r²SCAN+rVV10 predicts that vacancy-compensated Ca-doped Pca2₁ Hf0.5Zr0.5O2, Ca on 3.12% of cation sites and vacancies on 1.56% of O sites ((001) film, +2% biaxial strain, Zr16Hf15CaO63 SQS cell, homogeneous polarization switching with polar and spacer layers interchanged) has a V‡ per cation site of 34.82 Å3 and a calculated energy band gap (at the transition state) of 4.0 eV.